Calculated properties

compound, symmetry, system, theory, computed E_g [eV], lab value
In₄Al₂B₂Sb₃As₅, "Amm2, #38", -, HSE, 0.48, -
CuBiO2, P3m1, at 4 GPa, PBE+D3, 0.95, -
zinc blende GaN, "F4̄3m, #216", "+2.4% uniaxial strain along [001], other dimensions held", GGA-PBEsol, 1.31, "unstrained GaN (zincblende, F-43m): band gap 3.23 eV (298 K)"
HfSe₂, -, "isolated sheet, -0.8% biaxial strain in its plane", HSE06@PBE, 1.14, -
Ba₂LaNbO₆, "C2/m, #12", -, GW (G0W0 from PBEsol), 4.52, -
NiPS₄, "C2/m, #12", -, HSE, 0.00, -
BiInS2Te, Imm2, -, GGA-PBEsol, 1.00, -
Na2Si2Se5, Cmcm, -2.25% biaxial strain in the (100) plane, SCAN, 2.69, -
PdPt₃, "P4/mmm, #123", -, GGA-PBE, 0.00, -
ordered Sn₀.₁₂₅Ge₀.₁₂₅Si₀.₇₅O₂, "C2, #5", "+2% biaxial strain in the (010) plane, other dimensions held", HSE06@PBE, 5.83, -
CsBaI₃, "Pm3̄m, #221", -, AM05, 3.90, -
TiNbAl₄, "Amm2, #38", -, r²SCAN, 0.00, -
Co5Pd2, C2/m, +3% biaxial strain in the (100) plane, GGA-PBEsol, 0.00, -
InGa₂Al₃N₆, "P3m1, #156", -, mBJ, 1.94, -
CdHgSeTe, P3m1, -2% biaxial strain in the (0001) plane, HSEsol, 0.00, -
cubic BaTiO₃, -, -, GW (G0W0 from PBE), 3.00, "band gap 3.41 eV (thermal gap from high-temperature equilibrium conductivity (above 600 C), conductivity minimum vs PO2)"